crystal & symmetry & system & method & remark & formation energy E_f [eV] \\
\hline
Na3PoF & Pm-3m & neutral F vacancy, 40-atom cell, from the pure elements & r2SCAN+D4 & - & 6.45 \\
ordered Sn0.5Ge0.5Si2N4 & Pm, no. 6 & neutral vacancy on the nitrogen sublattice (site 7 of 8), supercell size: 28 atoms, reference: pure elements & PBEsol & - & 1.74 \\
Pd9Nb2Sb & P4/mmm, no. 123 & neutral vacancy on the palladium sublattice (site 2 of 4), supercell size: 24 atoms, reference: pure elements & LDA & doubtful: it includes the strain energy of another functional's geometry & 2.79 \\
InTi4SbN2 & P-6m2, no. 187 & neutral vacancy on the indium sublattice, supercell size: 32 atoms, reference: pure elements & PBEsol & - & 2.16 \\
Ti5NbC6 & P-3m1, no. 164 & neutral oxygen at an interstitial site, supercell size: 48 atoms, reference: pure elements & HSE06 & doubtful: it includes the strain energy of another functional's geometry & 2.39 \\
In3Sc2Y3N8 & Cm, no. 8 & neutral vacancy on the nitrogen sublattice (site 4 of 8), supercell size: 32 atoms, reference: pure elements & PBEsol & - & 2.23 \\
MoYRa2O6 & Fm-3m, no. 225 & neutral hydrogen at an interstitial site, supercell size: 30 atoms, reference: pure elements & HSE06 & doubtful: it includes the strain energy of another functional's geometry & 2.39 \\
TlHgInCl6 & P312 & neutral Li interstitial, 27-atom cell, from the pure elements & MACE-MPA-0 (machine-learned potential) & - & -2.26 \\
Ca4Sb2S & I-42d, no. 122 & neutral vacancy on the sulfur sublattice, supercell size: 28 atoms, reference: pure elements & HSE06 & doubtful: it includes the strain energy of another functional's geometry & 4.51 \\
Ga2ZnAuSr & I-4m2, no. 119 & neutral vacancy on the gold sublattice, supercell size: 25 atoms, reference: pure elements & HSE06 & doubtful: it includes the strain energy of another functional's geometry & 1.40 \\
Sn2Pb3MgSe6 & P3m1, no. 156 & neutral lead-on-selenium antisite (site 6 of 6), supercell size: 36 atoms, reference: pure elements & r2SCAN & - & 3.50 \\
InY2LaO & P4/mmm, no. 123 & neutral lanthanum-on-indium antisite, supercell size: 30 atoms, reference: pure elements & r2SCAN+rVV10 & - & 2.54 \\
SnPdLa & P31m, no. 157 & neutral palladium-on-tin antisite, supercell size: 27 atoms, reference: pure elements & LDA & doubtful: it includes the strain energy of another functional's geometry & 1.22 \\
MoTaS2Se2 & Pmc21, no. 26 & neutral tantalum-on-molybdenum antisite, supercell size: 24 atoms, reference: pure elements & HSE06+D3(BJ) & doubtful: it includes the strain energy of another functional's geometry & -0.78 \\
lithium hydroxide & P4/nmm, no. 129 & neutral oxygen self-interstitial, supercell size: 48 atoms, reference: pure elements & PBEsol+D3(BJ) & doubtful: it includes the strain energy of another functional's geometry & 0.87 \\
InZnSr4 & P4/mmm, no. 123 & neutral vacancy on the strontium sublattice (4-fold site), supercell size: 24 atoms, reference: pure elements & HSE06 & doubtful: it includes the strain energy of another functional's geometry & 1.31 \\